DFT results

We ran r²SCAN on tetragonal SrMgInGe2 (I-4m2, no. 119) and found that its elastic shear modulus is 20.8 GPa, its Young's modulus is 54.8 GPa, its Poisson's ratio (μ) is 0.32, its ρ_calc is 5.11 g/cm³, its K is 50.8 GPa and its universal anisotropy factor AU is 1.3.
When monoclinic Y4Ni2InGe4 (C2/m, no. 12) is calculated with r²SCAN, the elastic shear modulus is 61.2 GPa, the Young's modulus is 151 GPa, the Poisson's ratio (μ) is 0.23, the ρ_calc is 6.69 g/cm³, the K is 94.6 GPa and the universal anisotropy factor AU is 0.27.
When hexagonal Nb2Ni12P7 (P-6, no. 174) is calculated with r²SCAN, the elastic shear modulus is 80.7 GPa, the Young's modulus is 216 GPa, the Poisson's ratio (μ) is 0.34, the ρ_calc is 7.66 g/cm³, the K is 219 GPa and the universal anisotropy factor AU is 0.02.
We ran r²SCAN on tetragonal Ti2Ir2Au (P4/mbm, no. 127) and found that its elastic shear modulus is 69.6 GPa, its Young's modulus is 188 GPa, its Poisson's ratio (μ) is 0.35, its ρ_calc is 14.1 g/cm³, its K is 209 GPa and its universal anisotropy factor AU is 0.82.